m-ZrO$_{2}$, defect pair of Ti on the Zr site and Si on the Zr site, charge -1, spin 1/2, about C1 symmetry, nucleus: Zr with 7 O at 2.06 to 2.29 Å, 3.34 Å from the atom with the most spin
functional: DFT-HSE06
remark: not checked against measurements
quadrupole interaction constant eQV_zz/h for zirconium-91: -22.1 MHz
η$_{EFG}$: 0.64

HfZrO4 (space group Pc), La on Zr's site next to Si on Hf's site, polar orthorhombic phase, Hf and Zr in alternate (001) planes, charge 0, spin 1/2, about C1 symmetry, nucleus: Zr with 7 O at 2.03 to 2.41 Å, 2.05 Å from the atom with the most spin
functional: r2SCAN on HSE06 geometries
remark: a lower, rearranged state exists; the sign means little, as η is near 1
quadrupole interaction constant eQV_zz/h for zirconium-91: -29.8 MHz